First-principles data

According to PET-MAD-S 1.6 (machine-learned potential), ZrTi<sub>2</sub>Pd<sub>4</sub>Sb<sub>4</sub> in I-42m, No. 121 has a C<sub>44</sub> of 46.10 GPa, an ω<sub>max</sub>(Γ) of the simulation cell of 224.7 1/cm, an excess enthalpy over a mechanical mixture of I-42m Zr<sub>3</sub>Pd<sub>4</sub>Sb<sub>4</sub> and I-42m Ti<sub>3</sub>Pd<sub>4</sub>Sb<sub>4</sub> of 8.704 meV per atom, a ν (Hill average) of 0.345, a longitudinal wave speed c<sub>L</sub> in a polycrystal of 4.384 km/s and a v<sub>t</sub> (polycrystal) of 2.134 km/s. At the SevenNet-0 (machine-learned potential) level, Ru4IrNi2 in P3m1 shows a C<sub>44</sub> of 36.54 GPa and a ν (Hill average) of 0.422.